Computed values

crystal; system; theory; remark; reaction barrier measured from the adsorbed reactant [eV]
CH3C(C)CCH2* → CH3C(C)CCH* + H* on Ru(0001); -; optB88-vdW//rev-vdW-DF2; the same calculation in rev-vdW-DF2 missed its lab check; 0.48
MoO(acac)* dissociation to Mo(acac)* + O* on the (110) surface of molybdenum; acac: acetylacetonate; rev-vdW-DF2; "this method missed its lab check; the barrier may be far too high, as the path may not begin at the reactant's lowest pose"; 1.06